First-principles data

r²SCAN+rVV10 run on antipolar orthorhombic (Pbca) ZrO2 with Er on 6.25% of the cation sites and compensating vacancies on 1.56% of the O sites, clamped to the polar phase's (111) plane at -2% biaxial strain, in its own lowest orientation, one quasi-random Zr30Er2O63 cell finished: effective number of nearest neighbors of Er = 6.4, mean bond length at Er sites = 2.231 Å, effective number of nearest neighbors of Zr = 6.7, mean bond length at Zr sites = 2.133 Å, effective number of nearest neighbors of O = 3.4, mean bond length at O sites = 2.136 Å